DFT results

HISS predicts that an O vacancy with added 2 H near the interface of SiO2 on Si(001) (model 2) (0.8 Å into the Si from interface 1) (remark: one site in one model; shallow levels aren't counted) has a q for all EF within the Si band gap of 0.00 e.
r2SCAN predicts that a regular Hf atom (as a self-trapping site) near the interface of HfO2/SiO2 on Si(001) (model 2) (first SiO2/a-HfO2 interface (no. 2), 5.0 Å inside the HfO2, site coordination 6 O) (remark: one site in one model; shallow levels aren't counted) has a q for all EF within the Si band gap of 0.00 e.
r2SCAN gives a Si dangling bond (Si_3≡Si•) with added Cl near the Al2O3/Si(001) interface (distance from interface 2 0.6 Å, within Si, underside (001) face adjoining Al2O3) (remark: one site in one model; shallow levels aren't counted; a lower structure may be missing) a q for all EF within the Si band gap of 0.00 e.
TASK predicts that interstitial O near the HfO2/Si(001) interface (7.8 Å into the Si from interface 2, the lower (001) face of Si against HfO2, bonded to 2 Si at charge 0) (remark: one site in one model; shallow levels aren't counted) has a q for all EF within the Si band gap of 0.00 e.
HISS predicts that interstitial Si near the interface of Si4O5N2 on Si(001) (4.4 Å into the amorphous Si4O5N2 from interface 1, bonded to 1 N + 1 O at charge +2, bonded to 1 H + 1 N + 1 O + 1 Si at charge 0) (remark: one site in one model; shallow levels aren't counted; the defect moves or rebonds away from this site) has a q for all EF within the Si band gap of 0.00 e.
r2SCAN gives Hf on Si's site near the interface of Hf0.5Zr0.5O2/SiO2 on Si(001) (0.8 Å into the amorphous SiO2 from interface 2, the first interface of SiO2 with Hf0.5Zr0.5O2, at a site bonded to 4 O) (remark: one site in one model; shallow levels aren't counted) a q for all EF within the Si band gap of 0.00 e.
TASK predicts that interstitial H near the interface of Si3N4 on Si(111) (2.4 Å into the Si from interface 2, bonded to 1 Si at charge +1, bonded to 1 Si at charge -1) (remark: one site in one model; shallow levels aren't counted) has a q for all EF within the Si band gap of 1 e.